formula & case & theory & remark & result \\
\hline
the reaction cyclo[C(CHC)CHCHCHCHCH]* → cyclo[C(CC)CHCHCHCHCH]* + H* on Ru(10-15) & - & optB88-vdW//rev-vdW-DF2 & the same calculation in rev-vdW-DF2 missed its lab check & activation barrier from the adsorbed reactant 0.92 eV \\
reaction Ni(CH2CCH2)* → Ni* + CH2CCH2* on Ni-terminated δ-Ni2Si(100) (axes b < a < c) & - & RPBE//rev-vdW-DF2 & - & activation barrier from the adsorbed reactant 0.39 eV \\
loss of one Br atom from adsorbed TaBr$_{4}$ to the surface, forming TaBr$_{3}$* and Br*, on Si-terminated TaSi$_{2}$(10$\bar{1}$2) & - & r2SCAN+rVV10//rev-vdW-DF2 & the same calculation in rev-vdW-DF2 missed its lab check & activation barrier from the adsorbed reactant 0.03 eV \\
the reaction Ni(CH3N(CH3)CH2C(CH3)O)* → Ni* + CH3N(CH3)CH2C(CH3)O* on Si-terminated NiSi2(111) & - & RPBE//rev-vdW-DF2 & the surface itself rearranges; an earlier saddle may be higher & activation barrier from the adsorbed reactant 0.50 eV \\
reaction AlH(acac)* → Al(acac)* + H* on Co(0001) & acac: acetylacetonate & rev-vdW-DF2 & this method missed its lab check & activation barrier from the adsorbed reactant 0.04 eV \\
reaction Mo(CH2CHCH2)(Cp)* → Mo(Cp)* + CH2CHCH2* on Mo(321) & - & RPBE//rev-vdW-DF2 & - & activation barrier from the adsorbed reactant 0.95 eV \\
elementary step MoO$_{2}$(NH)Cl* → MoO$_{2}$(NH)* + Cl* on β-Mo$_{2}$N(001) (Mo/N termination) & - & RPBE//rev-vdW-DF2 & the program warned about an electronic state & activation barrier from the adsorbed reactant 0.19 eV \\
surface reaction SiI$_{2}$N(CH$_{3}$)$_{2}$_ads → N(CH$_{3}$)$_{2}$_ads + SiI$_{2}$_ads on NbSi$_{2}$(10$\bar{1}$2), Si termination & - & optB88-vdW//rev-vdW-DF2 & the same calculation in rev-vdW-DF2 missed its lab check & activation barrier from the adsorbed reactant 0.51 eV \\
Br loss from Ta(NH$_{2}$)Br* to give Ta(NH$_{2}$)* and Br* on the N-terminated (10$\bar{1}$1) facet of epsilon-TaN & - & optB88-vdW//rev-vdW-DF2 & the same calculation in rev-vdW-DF2 missed its lab check & activation barrier from the adsorbed reactant 0.61 eV \\
O atom transfer from adsorbed CH$_{3}$C(O)CHC(CH$_{2}$)O to the Al-terminated θ-CuAl$_{2}$(001) surface, leaving CH$_{3}$CCHC(CH$_{2}$)O* & - & r2SCAN+rVV10//rev-vdW-DF2 & the same calculation in rev-vdW-DF2 missed its lab check & activation barrier from the adsorbed reactant 0.27 eV \\
CH$_{3}$CH$_{2}$CH$_{2}$C(a) → CH$_{3}$CH$_{2}$CHC(a) + H(a) on the Ir(111) facet & - & optB88-vdW//rev-vdW-DF2 & the same calculation in rev-vdW-DF2 missed its lab check & activation barrier from the adsorbed reactant 0.81 eV \\
the reaction Al(C2H5)3* → Al(C2H5)2* + C2H5* on Al/Ni-terminated NiAl(110) precovered with 5.3 C2H5 per nm² & 0.94 nm² cell & optB88-vdW//rev-vdW-DF2 & the same calculation in rev-vdW-DF2 missed its lab check on clean surfaces' barriers; the layer rearranges into a lower form than its reference; an adsorbed state may be short-lived; counts from the reactant's rearranged layer; the top may be too high, as its layer is in a higher form than the reactant's & activation barrier from the adsorbed reactant 1.98 eV \\
SiCl$_{2}$I$_{2}$(ads) → SiClI$_{2}$(ads) + Cl(ads) on C54-TiSi$_{2}$(131) (Si/Ti termination, a < b < c) & - & r2SCAN+rVV10//rev-vdW-DF2 & the same calculation in rev-vdW-DF2 missed its lab check; an adsorbate has partly split; it probably has a faster way to split & activation barrier from the adsorbed reactant 0.03 eV \\
Al(N(CH$_{3}$)$_{2}$)F* → Al(N(CH$_{3}$)$_{2}$)* + F* on the Al-terminated γ-TiAl(110) surface & - & rev-vdW-DF2 & this method missed its lab check & activation barrier from the adsorbed reactant 0.94 eV \\
the reaction AlCl2F* → AlCl2* + F* on Al/Rh-terminated RhAl(110) & - & r2SCAN+rVV10//rev-vdW-DF2 & the same calculation in rev-vdW-DF2 missed its lab check & activation barrier from the adsorbed reactant 0.88 eV; energy of the transition state relative to the gas-phase reactant -1.42 eV \\
MoOBr$_{4}$* → MoBr$_{4}$* + O* on the Si-terminated tetragonal MoSi$_{2}$(112) surface & - & optB88-vdW//rev-vdW-DF2 & the same calculation in rev-vdW-DF2 missed its lab check; the surface itself rearranges; a lower path, on which other bonds change too, may exist; only an estimate, as no saddle converged & activation barrier from the adsorbed reactant 0.34 eV \\